DFT results

| crystal | system | theory | remark | result |
|---|---|---|---|---|
| I loss from MoI₄* to give MoI₃* and I* on the Si-terminated (112) facet of tetragonal-phase MoSi₂ already carrying 8.1 Cl adatoms per nm² | 1.24 nm² cell | rev-vdW-DF2 | this method missed its lab check on clean surfaces' barriers; the layer has a lower arrangement that the search missed; the surface itself rearranges; the layer rearranges into a higher form than its reference, and a lower one may exist; may include a further rebuilding of the surface; no saddle, and the path may rise further | apparent activation energy along the proposed path, relative to the reactant in the gas phase 1.24 eV |
| elementary step TaCl₅* → TaCl₄* + Cl* on the Al-terminated (110) surface of Al₃Ta at a preadsorbed Al coverage of 17.2 nm⁻² | 1.4 nm² cell | RPBE//rev-vdW-DF2 | no saddle was found on the path | apparent activation energy along the proposed path, relative to the reactant in the gas phase 0.64 eV; gas-referenced peak energy of the proposed pathway relative to that on the bare surface 1.25 eV |
| the reaction O2* → 2 O* on Ir(211) precovered with 1.8 CH2CHCH2 per nm² | 1.09 nm² cell | rev-vdW-DF2 | this method missed its lab check on clean surfaces' barriers; any barrier to entering the layer is left out; no saddle was found on the path | apparent activation energy along the proposed path, relative to the reactant in the gas phase -2.60 eV |
| surface reaction Al(CH₃)₃(ads) → Al(CH₃)₂(ads) + CH₃(ads) on Al/Ir-terminated IrAl(110) with preadsorbed Ir at a coverage of 15.6 nm⁻² | 1.02 nm² cell | optB88-vdW//rev-vdW-DF2 | the same calculation in rev-vdW-DF2 missed its lab check on clean surfaces' barriers; no saddle, as the path falls straight to the products; a reactant or product has no intact minimum | apparent activation energy along the proposed path, relative to the reactant in the gas phase -2.74 eV |